formula, symmetry, theory, remark, formation energy from the elements [eV/atom]
MoN2F4, P-1, LDA, doubtful: it includes the strain energy of another functional's geometry, -1.72